DFT results

formula; symmetry; system; functional; remark; result
pristine Si(100) in the p(2×2) buckled-dimer reconstruction after an uptake of 8.5 F atoms nm⁻²; -; recoil ejection of SiF2 from the surface, kick along the outward normal to the group SiF2 as a whole, which has 2 Si-Si bonds to the surface and whose Si lies 1.49 Å below the highest atom, 1.18 nm² cell at 0 K; DFT-r2SCAN; on a coarse k-mesh that may miss the band edges; theoretical pre-kick E_gap of the slab 1.46 eV
reaction TaCp(CO)2* → TaCp(CO)* + CO* on Si-terminated TaSi2(10-12); -; -; optB88-vdW//rev-vdW-DF2; "the same calculation in rev-vdW-DF2 missed its lab check; the surface itself rearranges; the barrier may be too low, as DFT didn't follow the whole path"; reaction barrier measured from the adsorbed reactant 0.59 eV
N on O's site in amorphous InGaZnO4 of low density (5.53 g/cm³); -; at an O site originally bonded to Ga at 1.90 Å, Zn at 2.02 Å, In at 2.11 Å, Zn at 2.12 Å; HISS; "a learned potential made the glass; not checked against measurements, and a related check on crystals missed; a single hole may be bound too weakly; one site in one model"; U_eff -0.51 eV
Si₂CN₄; #41; interstitial sodium atom, with chemical potentials relative to the elements of -1.44 eV for Na; r2SCAN with HSE06 band edges; "a lower state may be missing; the host itself is unstable; the chemical potentials are unsure; not checked against measurements"; "defect formation energy at the valence band maximum (q = +1) -2.19 eV; defect formation enthalpy with the Fermi energy at midgap 0.69 eV"